scalar-relativistic Hartree-Fock run on isolated neutral Cr–Au diatomic system, head-on approach along the lowest potential curve found, at the stated c.m. energy (remark: not checked against measurements) finished: distance of closest approach at 1 eV = 2.105 angstrom, distance of closest approach at 3 eV = 1.944 angstrom, distance of closest approach at 10 eV = 1.681 angstrom, distance of closest approach at 30 eV = 1.412 angstrom, distance of closest approach at 100 eV = 1.109 angstrom, distance of closest approach at 300 eV = 0.870 angstrom